DFT results

| crystal | space group | case | theory | remark | result |
|---|---|---|---|---|---|
| gaseous FeCpH(CO) | - | name: carbonyl(cyclopentadienyl)hydridoiron | B2GP-PLYP-D3(BJ)//ωB97X-D3(BJ) | not checked against measurements; spin-contaminated | IE_v 8.12 eV; vertical first electron affinity 1.21 eV; EA_ad 1.61 eV; vertical electron detachment energy of the anion 1.56 eV |
| hydroxylated monoclinic HfO₂(1̄11) surface (2.3 terminal OH/nm², 2.3 bridging OH/nm²) | - | surface O atom (bonded to Hf, and to C of the adsorbate; accepting an H bond from O; level with the adsorbate-free surface's top heavy atom) beside reacted CH2 (turned into CH3 (with H from the slab, on O)), coverage 0.76 × 10¹⁴ cm⁻² | r2SCAN on r2SCAN+rVV10 geometries | other products may be lower | net Bader charge of the oxygen atom in the ground state -1.23 e; Bader charge on core-ionised O, counting the hole's positive charge -0.72 e |
| decomposition of chemisorbed or physisorbed CH₂ to surface-bound CH and H on Al/Rh-terminated RhAl(110) | - | - | harmonic transition-state theory on rev-vdW-DF2 | this method missed its lab check on barriers | log10 of the forward rate constant in s⁻¹ at 200 °C 7.3; log10 of the forward rate constant in s⁻¹ at 300 °C 8.3; log10 of the forward rate constant in s⁻¹ at 400 °C 9.0; log10 of the backward rate constant in site⁻¹ s⁻¹ at 300 °C and unit coverages 7.3 |
| gas-phase dissociative ionization e⁻ + Ta(tBu)F4 → TaF4 + tBu⁺ + 2 e⁻ | - | - | PBE0-D3(BJ)//ωB97X-D3(BJ) | not checked against measurements | reaction threshold energy from thermochemistry at 0 K 9.25 eV |
| amorphous MoO3 with 4.1 OH per nm² (a model of molybdenum's native oxide) | - | reaction [C6H5N]H* + MoO2Cl2 → [C6H5N]MoO2Cl* + HCl at a full inhibitor layer of aniline (bound by aniline + OH* → C6H6N* + H2O; 2.7 per nm²), less one molecule per cell,, 1.46 nm² cell, gas at 10 Pa | transition-state theory on optB88-vdW//r2SCAN+rVV10 | not checked against measurements; a structure isn't fully relaxed; from a constrained structure, not a true saddle; one patch of a glass that a learned potential made; with estimated vibrations | log10 of the surface reaction rate constant relative to the adsorbed state, k in s⁻¹, T = 400 °C 0.8 |
| clean Mo(110) surface | - | surface Mo atom (bonded to 10 Mo, and to F of the adsorbate; level with the adsorbate-free surface's top heavy atom; one of 4 alike) beside intact adsorbed MoF6, coverage 0.89 × 10¹⁴ cm⁻² | RPBE ΔSCF on r2SCAN+rVV10 geometries | its lab check passed, but had no case like this; at best metastable, as a reacted form is lower | Mo 3d5/2 core-level binding energy (CLBE, Fermi-level reference, aligned to one measured peak) 227.79 eV; Mo 3d5/2 CLS relative to the substrate component -0.10 eV |
| missing O atom near the interface of amorphous HfO₂ with amorphous InGaZn₄O₇ | - | 6.6 Å into the amorphous InGaZn4O7 from interface 2, total charge 0, reaction: the O vacancy + H2 → 2 H on its cations | HISS | one path at one site in one model; not checked against measurements | activation energy of the forward reaction 0.88 eV; reverse barrier 1.66 eV; energy change of the reaction (products minus reactants) -0.78 eV |
| layered hexagonal (held flat) Al0.75Sc0.25N with Gd on 8.33% of the cation sites | - | stress-free, one quasi-random Al32Sc12Gd4N48 cell | HSE06 on r2SCAN+rVV10 geometries | not checked against measurements; 4f levels left out | valence-band-edge shift from the wurtzite phase, referenced to the anions 1.15 eV; ΔCBM vs. wurtzite, anion alignment -0.58 eV |
| reaction of HF with Si(OH)₃–SnH₃ (model compound for SiGeSn) that cleaves the Si–Sn linkage in aqueous solution | - | 3 additional explicit water molecules, 1 M etchant, associative mechanism | ωB97M-V/C-PCM//B3LYP-D4 | this method missed its lab check | Gibbs energy ΔG of the post-reactive complex relative to the reactants at infinite separation (25 °C) -85.3 kJ mol⁻¹ |
| β-Si₃N₄(0001) surface with 6.0 NH₂ groups and 6.0 NH groups per nm² | - | etch step (*N)HfF3 + H2O(g) → *NH + HfF3(OH)(g) (H2O breaking the last Hf-N back bond; once the site has reacted with 2 HF; Hf in place of the reacting Si atom; the site also has a dative bond to *NH2), 1.50 nm² surface cell | rev-vdW-DF2//r2SCAN+rVV10 | r2SCAN+rVV10 missed its lab check on barriers | intrinsic activation barrier (referenced to the adsorbed reactants) 0.59 eV; transition-state energy relative to the separated reactants 0.15 eV; E(TS) − E(adsorbed products) 0.93 eV; ΔE_overall (maximum of later-state minus earlier-state energy, incl. desorption) 1.59 eV |
| first transition state in the aqueous cleavage of the Si-O bond of Si(OSi(OH)3)F2-OSi(OH)3 (a cluster model of SiO2) by OH⁻ | - | 3 further explicit waters, etchant at 1 mol/L, associative path; at this point: Si-O forms and H transfer | ωB97M-V/SMD//B3LYP-D4 | - | Wiberg bond index of the Si–O bond to the leaving group 0.69; central Si atomic charge (IAO) 1.99 e; leaving O atom charge (IAO) -1.02 e; Wiberg bond index of the forming Si–O bond 0.37 |
| Ir | Fm-3m | Ga on Ir's site at the 1/2⟨110⟩ edge dislocation, Burgers vector 1/2⟨110⟩, line along ⟨112⟩, glide plane (111), one defect per 9.4 Å of line | DFT-PBEsol | - | nearest-neighbor distance of Ga in the bulk 2.71 Å; Löwdin charge of Ga in the bulk -0.77 e |
| elementary step SiH₂I₂* + * → SiH₂I* + I* on TaSi₂(101̄2) with Si termination | - | - | RPBE//rev-vdW-DF2 | it probably has a faster way to split; the top lies below the separated reactants or products | ETS − EIS, with the adsorbed reactant as initial state -0.01 eV; transition-state energy relative to the gas-phase reactant 0.05 eV |
| H⁻ + CH₂FCHF⁺ ion-pair channel of gas-phase CH₂FCH₂F under electron impact | - | parent molecule: 1,2-difluoroethane | r2SCAN-D4//ωB97X-D3(BJ) | not checked against measurements | reaction threshold energy from thermochemistry at 0 K 11.83 eV |
| gas-phase electron-impact dissociative ionization e + N₂O → N₂⁺ + O + 2e | - | parent molecule: nitrous oxide | CCSD(T)//ωB97X-D3(BJ) | - | reaction threshold energy from thermochemistry at 0 K 17.12 eV |
| outward O diffusion at NiAl(110) (Al/Ni termination) | - | 7 O adatoms per cell (10.0 nm⁻²), the most weakly bound one resurfacing from its preferred site at most 2.15 Å deep to its preferred surface site while the rest remain adsorbed | rev-vdW-DF2 + harmonic transition-state theory | not checked against measurements; the saddle leads to a state with another adatom moved | log10 of the rate coefficient in 1/s at 200 °C 2.6; log10 of the rate coefficient in 1/s at 300 °C 4.4; log10 of the rate coefficient in 1/s at 400 °C 5.6 |
| niobium(IV) carbide (NbC) | Fm3̄m | Alᵢ defect | PBEsol on r2SCAN geometries | not checked against measurements; the ideal crystal is unstable in this method | solution energy of Al relative to bulk Al 7.04 eV |
| AlN(0001) with 0.75 ML NH₂ + 0.25 ML NH₃ on the surface Al atoms | - | reaction N-H* + butanal → N-(butanal·H)*, 1.00 nm² supercell | HSE06-D3(BJ)//r2SCAN+rVV10 | r2SCAN+rVV10 missed its lab check on barriers; a lower, reacted state exists; the polar slab has an unscreened field | ΔE‡ (from the adsorbed state) 0.73 eV |
| wet-chemical oxidation of the Ge-Ge bond in a GeHF₂-GeH₃ cluster representing germanium by aqueous PAA (peracetic acid) | - | 3 additional explicit water molecules, 1 M etchant, stepwise oxidation | PBE0-D3(BJ)/SMD//B3LYP-D4 | this method missed its lab check; the change with temperature is unreliable; ωB97M-V's barriers for Ge and SiGe are far above those from measured etch rates | log10 k (Eyring, per bond, k in s⁻¹, 80 °C, 1 M etchant) -3.1 |
| H interstitial in low-density amorphous InGaZnO₄ (5.24 g/cm³) | - | 168-atom supercell, sample 1 | HSE06 + transition-state theory with r2SCAN prefactors | a learned potential made the glass; the activation energy is too high, to judge by measurements | Arrhenius Ea of defect diffusivity D, charge +1, 100–400 °C 1.21 eV; lg(D0 / cm² s⁻¹), charge state +1, Arrhenius fit over 100–400 °C -1.2 |
| SiI₂CH₃* → SiICH₃* + I* on the Si-terminated C54-TiSi₂(111) surface | - | - | harmonic transition-state theory on RPBE//rev-vdW-DF2 | - | log10 of the forward rate constant in s⁻¹ at 200 °C 12.3; log10 of the forward rate constant in s⁻¹ at 300 °C 12.4; log10 of the forward rate constant in s⁻¹ at 400 °C 12.5; log10 of the backward rate constant in site⁻¹ s⁻¹ at 300 °C and unit coverages 10.1 |
| decomposition of chemisorbed or physisorbed SiH₂F₂ to surface-bound SiH₂F and F on Ni/Si-terminated NiSi(111) | - | - | harmonic transition-state theory on r2SCAN+rVV10//rev-vdW-DF2 | the same calculation in rev-vdW-DF2 missed its lab check on barriers | log10 of the forward rate constant in s⁻¹ at 200 °C 6.1; log10 of the forward rate constant in s⁻¹ at 300 °C 7.0; log10 of the forward rate constant in s⁻¹ at 400 °C 7.7; log10 of the backward rate constant in site⁻¹ s⁻¹ at 300 °C and unit coverages -2.5; log10 of the fraction of gas-phase collisions with the surface that lead to reaction at 300 °C -5.7 |
| gas-phase dissociative electron attachment e⁻ + AlMe2(nPr) → AlMe2⁻ + nPr | - | - | B2GP-PLYP-D3(BJ)//ωB97X-D3(BJ) | not checked against measurements | reaction threshold energy from thermochemistry at 0 K 2.44 eV |
| gaseous WO2(OH) | - | name: hydroxodioxotungsten | PBE0-D3(BJ)//ωB97X-D3(BJ) | not checked against measurements | IE_v 9.78 eV; adiabatic ionization energy 9.11 eV; vertical first electron affinity 1.88 eV; EA_ad 2.04 eV; vertical electron detachment energy of the anion 2.20 eV |